TaWSSe3 (Cm), Nb-for-Ta substitution (next to 1 S and 5 Se), substitution level 1/4 by rVV10 => lattice constant a 26.48 Å, lattice constant b 3.392 Å, lattice constant c 5.878 Å, mean distance from the doped site to its 6 nearest neighbours 2.599 Å, change in volume per atom -0.016 %